First-principles data

According to DFT (r2SCAN), orthorhombic MoO$_{3}$ (molybdenum trioxide) in Ama2, #40 has a D$_{calc}$ of 3.77 g/cm3, an energy above the convex hull of competing phases of 67 meV/atom and a cohesive energy per atom of 5.54 eV/atom. In the lab, MoO3 (rhombic, Pnma) shows a density of 4.7 g/cm³ and a cohesive energy of 5.5367 eV per atom (0 K).
According to DFT (r2SCAN), cubic BiVO$_{4}$ (bismuth vanadate) in P$\bar{4}$3m, #215 has a D$_{calc}$ of 5.24 g/cm3 and a cohesive energy per atom of 5.05 eV/atom. Experiment gives BiVO4 (pucherite, Pbcn) a density of 6.69 g/cm³.